First-principles data

We ran GFN1-xTB (tight binding) on Ga7P6As in Imm2, #44 and found that its lowest Γ-point phonon frequency excluding acoustic modes (imaginary reported as negative) is 53.07 cm⁻¹.
When GaI3O9 in P6_3, #173 is calculated with DFT (r2SCAN), the lowest Γ-point phonon frequency excluding acoustic modes (imaginary reported as negative) is 70.05 cm⁻¹, the one-third of the trace of the high-frequency dielectric tensor is 3.837, the static refractive index n(0) averaged over directions is 1.959 and the Δn (n_e − n_o) is -0.102.
We ran PET-OMAD-S (machine-learned potential) on Sr4IBr7 in Cm, #8 and found that its lowest Γ-point phonon frequency excluding acoustic modes (imaginary reported as negative) is 11.81 cm⁻¹.
We ran DFT (PBE) on ZrSbS2 in Pmm2 and found that its lowest Γ-point phonon frequency excluding acoustic modes (imaginary reported as negative) is -57.01 cm⁻¹.
We ran DFT (PBEsol) on antifluorite SnMg2 and found that its lowest Γ-point phonon frequency excluding acoustic modes (imaginary reported as negative) is 197.7 cm⁻¹.
We ran PET-OMat-S (machine-learned potential) on MoGeSi in I4mm, #107 and found that its lowest Γ-point phonon frequency excluding acoustic modes (imaginary reported as negative) is 185.7 cm⁻¹.
We ran PET-OMAD-S (machine-learned potential) on WSe3 in Imma, #74 and found that its lowest Γ-point phonon frequency excluding acoustic modes (imaginary reported as negative) is -41.06 cm⁻¹.
We ran DFT (LDA) on 1T-TaSe2 (under biaxial strain of -2.25% in the (0001) plane, other dimensions fixed) and found that its lowest Γ-point phonon frequency excluding acoustic modes (imaginary reported as negative) is 161.4 cm⁻¹.
We ran PET-OMAD-S (machine-learned potential) on w-BN in P63mc (+1.12% shear strain between [1-100] and [11-20]) and found that its lowest Γ-point phonon frequency excluding acoustic modes (imaginary reported as negative) is 444.2 cm⁻¹.
When ZrLiS2 in R3m, #160 is calculated with PET-OMat-S (machine-learned potential), the lowest Γ-point phonon frequency excluding acoustic modes (imaginary reported as negative) is 170.0 cm⁻¹.
When SiC in Amm2, #38 (+1% equibiaxial strain in (001)) is calculated with PET-OMAD-S (machine-learned potential), the lowest Γ-point phonon frequency excluding acoustic modes (imaginary reported as negative) is 175.3 cm⁻¹.
When BiSrS2F in P4/nmm, #129 is calculated with PBE+D3(BJ), the lowest Γ-point phonon frequency excluding acoustic modes (imaginary reported as negative) is 20.29 cm⁻¹.
When GaIn3Se3S in P3m1, #156 (-1.5% equibiaxial strain in (0001)) is calculated with PET-MAD-S 1.6+D3(BJ) (machine-learned potential), the lowest Γ-point phonon frequency excluding acoustic modes (imaginary reported as negative) is 19.11 cm⁻¹.
When PbTe in P63/mmc (-4.5% biaxial strain in the (0001) plane) is calculated with DFT (LDA), the lowest Γ-point phonon frequency excluding acoustic modes (imaginary reported as negative) is 33.14 cm⁻¹.
We ran DFT (PBE) on Al3Rh in Pm-3m, #221 and found that its lowest Γ-point phonon frequency excluding acoustic modes (imaginary reported as negative) is 129.9 cm⁻¹.
When a 2D sheet of MoSeTe is calculated with SevenNet-0 (machine-learned potential), the lowest Γ-point phonon frequency excluding acoustic modes (imaginary reported as negative) is 92.42 cm⁻¹.
We ran SevenNet-l3i5 (machine-learned potential) on La2PbSnO6 in R-3 and found that its lowest Γ-point phonon frequency excluding acoustic modes (imaginary reported as negative) is 69.38 cm⁻¹.
When SiNbAlC in P-3m1 is calculated with PET-OMat-S (machine-learned potential), the lowest Γ-point phonon frequency excluding acoustic modes (imaginary reported as negative) is 28.34 cm⁻¹.
When AlGaIn2O6 in R3, #146 is calculated with DFT (PBE), the lowest Γ-point phonon frequency excluding acoustic modes (imaginary reported as negative) is 131.0 cm⁻¹.
We ran MACE-MPA-0 (machine-learned potential) on NbPb2TiO6 in Pmm2, #25 and found that its lowest Γ-point phonon frequency excluding acoustic modes (imaginary reported as negative) is 34.25 cm⁻¹.
We ran PET-OMat-S (machine-learned potential) on L10 NiFe in P4/mmm (at 3 GPa) and found that its lowest Γ-point phonon frequency excluding acoustic modes (imaginary reported as negative) is 210.2 cm⁻¹.
We ran DFT (PBEsol) on ZnNiSe2 in R-3m, #166 (-2.4% equibiaxial strain in (0001)) and found that its lowest Γ-point phonon frequency excluding acoustic modes (imaginary reported as negative) is 102.8 cm⁻¹.
When In4YN5 in C2/m, #12 is calculated with DFT (PBEsol), the lowest Γ-point phonon frequency excluding acoustic modes (imaginary reported as negative) is 111.2 cm⁻¹.
We ran MACE-MPA-0 (machine-learned potential) on CaTlCl3 in Pm-3m, #221 and found that its lowest Γ-point phonon frequency excluding acoustic modes (imaginary reported as negative) is -40.37 cm⁻¹.